Task: estimate the transition-state theory on rev-vdW-DF2//r²SCAN+rVV10 result for the reaction MoOCl4 → MoOCl3* + Cl* (opening one of the surface's Si-O bonds) on a-SiO2 with 4.1 F/nm² (cell footprint 1.45 nm², gas pressure set to 10 Pa) (remark: this method missed its lab check on sticking probabilities; a higher saddle may lie on the way; one patch of a glass that a learned potential made; the product can fall back, so it assumes a further step that takes 1 s; the product may have a lower form; the slab has a lower form; with estimated vibrations).
Answer: log10 of the site-normalised net rate (s⁻¹) at 150 °C, parallel reactions not considered -10.2, log10 of the site-normalised net rate (s⁻¹) at 250 °C, parallel reactions not considered -10.8, log10 of the site-normalised net rate (s⁻¹) at 350 °C, parallel reactions not considered -11.3 and log10 of the site-normalised net rate (s⁻¹) at 450 °C, parallel reactions not considered -11.6

Task: estimate the rev-vdW-DF2//r²SCAN+rVV10 result for HfCl4 adsorbed on a full inhibitor layer of CF3C2H4SH (bound by CF3C2H4SH → C3H4SF3* + ½ H2; 6.1 per nm²) on clean Cu(111) (surface cell area 1.48 nm²) (remark: not checked against measurements).
Answer: E_ads of the molecule (negative = bound) -0.29 eV

Task: estimate the transition-state theory on HSE06-D3(BJ)//r²SCAN+rVV10 result for H2 adsorbed on Si(100)-(2×1), with one H on each dimer atom, carrying the product of Si-H* + Ru(EtCp)(dmpd) → Si-Ru(EtCp)* + Hdmpd (surface cell area 1.18 nm²) (remark: not checked against measurements; the reference surface relaxed to a lower form).
Answer: E_a(molecular desorption, 250 °C) in the Arrhenius rate law 0.20 eV, log10 of the molecular desorption rate constant in s⁻¹ at 150 °C 9.4, log10 of the molecular desorption rate constant in s⁻¹ at 250 °C 9.9, log10 of the molecular desorption rate constant in s⁻¹ at 350 °C 10.2 and log10 of the molecular desorption rate constant in s⁻¹ at 450 °C 10.4

Task: estimate the transition-state theory on rev-vdW-DF2//r²SCAN+rVV10 result for the reaction [C4H10O3Si]H* + Hf(NMe2)4 → [C4H10O3Si]Hf(NMe2)3* + HNMe2 (Hf(NMe2)4 = tetrakis(dimethylamido)hafnium) at a full inhibitor layer of butyltrihydroxysilane (bound by Si(nBu)(OH)3 → SiC4H11O3* + ½ H2; 5.1 per nm²), less one molecule per cell, on clean Ru(0001) (cell footprint 1.57 nm², gas pressure set to 10 Pa) (remark: not checked against measurements; a product has no bond to the surface, and might desorb; the reference layer relaxed to a lower form; with estimated vibrations).
Answer: lg(k_rev/s⁻¹), T = 250 °C 4.9

Task: estimate the transition-state theory on r²SCAN+rVV10 result for the reaction [C3H8N]* + HfCl4 → Cl* + [C3H8N]HfCl3* at a full inhibitor layer of trimethylamine (bound by NMe3 → C3H8N* + ½ H2; 3.4 per nm²) on clean W(110) (cell footprint 1.48 nm², gas pressure set to 10 Pa) (remark: not checked against measurements; includes a rearrangement of the surface; the top may be a constrained point on the way into the layer; with estimated vibrations).
Answer: log10 of the prefactor of the reaction from the adsorbed state in s⁻¹ at 250 °C 11.3

Q: What does optB88-vdW//r²SCAN+rVV10 give for the reaction Ru(chd)(CO)2* + H2 → RuH(chd)(CO)2* + H* (with that H on an atom that held the fragment) on TiN(111), with a full layer of O in the places of the next N, and H on one O in three, carrying the product of Ru(chd)(CO)3 → Ru(chd)(CO)2* + CO (surface cell area 0.93 nm²) (remark: not checked against measurements)?
A: The activation energy from the adsorbed state is 0.56 eV, the apparent activation energy relative to the separated reactants is 0.41 eV and the maximum barrier from a local minimum on the reaction path is 0.52 eV.

Task: estimate the optB88-vdW//r²SCAN+rVV10 result for bis(tert-butylimido)bis(dimethylamido)molybdenum adsorbed on a full inhibitor layer of acetic acid (bound by AcOH + OH* → C2H3O2* + H2O; 5.4 per nm²), less one molecule per cell, on amorphous Al2O3 with 7.2 OH per nm² (1.11 nm² cell) (remark: not checked against measurements; crowded by its periodic images; one patch of a glass that a learned potential made; the reference layer relaxed to a lower form; the slab has a lower form).
Answer: E_ads of the molecule (negative = bound) -1.52 eV

Q: What does transition-state theory on rev-vdW-DF2//r²SCAN+rVV10 give for the reaction Hf(NMe2)4 → HfC8H24N4(H)* (in which the surface's O-H bond parts, with what it took from the surface in brackets; Hf(NMe2)4 = tetrakis(dimethylamido)hafnium) at a full inhibitor layer of octylphosphonic acid (bound by OctPO3H2 + OH* → PC8H17O3* + H* + H2O; 5.0 per nm²) on amorphous HfO2 with 6.7 OH per 100 Å² of surface (cell footprint 1.19 nm², gas pressure set to 10 Pa) (remark: not checked against measurements; from a constrained structure, not a true saddle; one patch of a glass that a learned potential made; the reference layer relaxed to a lower form; with estimated vibrations)?
A: The log10(k/s⁻¹) from the adsorbed state at 250 °C is -92.8.

Q: What does transition-state theory on rev-vdW-DF2//r²SCAN+rVV10 give for the reaction C2H3O2* + H2 → AcOH + H* at a full inhibitor layer of acetic acid (bound by AcOH → C2H3O2* + ½ H2; 5.2 per nm²) on pristine cubic TaN(100), distorted (cell footprint 1.54 nm², gas pressure set to 10 Pa) (remark: r2SCAN+rVV10 missed its lab check on layers' densities and losses; a structure isn't fully relaxed; the ideal slab's distortion is peculiar to this cell)?
A: The Arrhenius activation energy for product desorption into the gas phase at 250 °C is 1.66 eV and the base-10 logarithm of the product desorption rate constant in s⁻¹ at 250 °C is 2.2.

Q: What does HSE06-D3(BJ)//r²SCAN+rVV10 give for the reaction [C9H21NO3Si]H* + Hf(NMe2)4 → [C9H21NO3Si]Hf(NMe2)3* + HNMe2 (Hf(NMe2)4 = tetrakis(dimethylamido)hafnium) at a full inhibitor layer of (3-aminopropyl)triethoxysilane (bound by APTES → SiC9H22NO3* + H*; 1.7 per nm²) on a-Si3N4 with 4.3 NH2/nm² and 4.3 NH/nm² (surface cell area 1.16 nm²) (remark: not checked against measurements; an unconfirmed saddle; its edge-sharing tetrahedra may be unusually reactive; one patch of a glass that a learned potential made; the reference layer relaxed to a lower form; the slab has a lower form)?
A: The apparent activation energy relative to the separated reactants is -0.13 eV and the activation energy from the adsorbed state is 0.72 eV.

Task: estimate the transition-state theory on rev-vdW-DF2//r²SCAN+rVV10 result for the reaction Ru(EtCp)2 → C14H17Ru* + H* (by C-H scission, on the surface's metal atoms; Ru(EtCp)2 = bis(ethylcyclopentadienyl)ruthenium) at a full inhibitor layer of butanethiol (bound by BuSH → C4H9S* + ½ H2; 5.0 per nm²) on Mo(110)-(2×1)-O (0.5 ML, threefold hollow sites) (cell footprint 1.82 nm², gas pressure set to 10 Pa) (remark: not checked against measurements; a structure isn't fully relaxed; from a constrained structure, not a true saddle; with estimated vibrations).
Answer: log10(k/s⁻¹) from the adsorbed state at 250 °C -25.6

Q: What does rev-vdW-DF2//r²SCAN+rVV10 give for the reaction Hf(NMe2)4 → C8H23HfN4* + H* (by C-H scission; Hf(NMe2)4 = tetrakis(dimethylamido)hafnium) at a full inhibitor layer of butylphosphonic acid (bound by BuPO3H2 → PC4H10O3* + H*; 3.8 per nm²) on bare C54-TiSi2(001) (1.57 nm² cell) (remark: not checked against measurements; an unconfirmed saddle; the slab has a lower form)?
A: The activation energy from the adsorbed state is 1.77 eV.

Q: What does optB88-vdW//r²SCAN+rVV10 give for the reaction Ru(EtCp)2 → Ru(EtCp)* + EtCp* (Ru(EtCp)2 = bis(ethylcyclopentadienyl)ruthenium) on hydroxylated wurtzite ZnO(0001), with 5.6 bridging OH per nm² (1.08 nm² cell) (remark: not checked against measurements; the polar slab has an unscreened field)?
A: The energy change of reaction from isolated reactants to adsorbed products is -0.87 eV.

Q: What does optB88-vdW//r²SCAN+rVV10 give for the reaction RuCp2 → C10H9Ru* + H* (by C-H scission; RuCp2 = bis(cyclopentadienyl)ruthenium) on clean Co(0001) (surface cell area 0.84 nm²) (remark: not checked against measurements)?
A: The reaction energy to the adsorbed products relative to the separated reactants (annealed surface) is -1.11 eV.

Q: What does HSE06-D3(BJ)//r²SCAN+rVV10 give for H2 adsorbed on a full inhibitor layer of ethanol (bound by EtOH + OH* → C2H5O* + H2O; 5.7 per nm²) on wurtzite CoO(0001) with 5.7 bridging OH per nm² (a model of native cobalt oxide) (surface cell area 1.40 nm²) (remark: r2SCAN+rVV10 missed its lab check on layers' densities and losses; includes a rearrangement of the surface; the reference surface relaxed to a lower form)?
A: The E_ads of the molecule (negative = bound) is -0.10 eV.

Q: What does r²SCAN+rVV10 give for the reaction O-H* + Ta(NMe2)5 → O-Ta(NMe2)4* + HNMe2 (Ta(NMe2)5 = pentakis(dimethylamido)tantalum) on model Ru native oxide: disordered RuO2 overlayer on Ru(0001), 3.8 OH per nm² (surface cell area 1.57 nm²) (remark: its electronic state is in doubt; one patch of a glass that a learned potential made)?
A: The r(Ta–O) for the bond formed, product structure is 2.02 angstrom.